- W₂Zr₃ (space group No. 139), +1.6% uniaxial strain along [001]: r2SCAN+SOC volume 20 Å³ per atom
- Al₃Ga₂In₂P₇ (space group No. 160): WC volume 22 Å³ per atom